First-principles data

Within hybrid DFT (HSE06), In on P's site near the interface of pseudomorphic In0.5Ga0.5As on InP(001) (5.2 Å into the InP from interface 1, at a site bonded to 4 In) (remark: one site in one model; this method missed its lab check) is found to have a vertical level above valence band of In0.5Ga0.5As (charge 0 to -1) of 0.69 eV, a relaxation energy after the vertical transition (charge 0 to -1) of 0.22 eV, a vertical level above valence band of In0.5Ga0.5As (charge -1 to 0) of 0.26 eV, a relaxation energy after the vertical transition (charge -1 to 0) of 0.21 eV and a mass-weighted displacement ΔQ between the charge states (0/-1) of 3.6 amu^½ Å.